{"compound": "low-density a-InGaZnO4 (ρ = 5.24 g/cm³)", "system": "Zn atom (bonded to 4 O; 3.89 Å from the defect) at interstitial H (charge -1; as a hydroxyl; nearest metals Ga at 2.4 Å, Zn at 2.5 Å, Zn at 2.5 Å, In at 2.6 Å and In at 3.1 Å)", "method": "DFT (r2SCAN)", "remark": "such values missed their lab check; a learned potential made the glass; metals trap two of the electrons, and in HSE06 such forms are almost never as stable as charge +1; includes a lasting rearrangement of the glass", "quadrupole coupling C_Q of ⁶⁷Zn [MHz]": 29.4, "field-gradient asymmetry η": 0.69}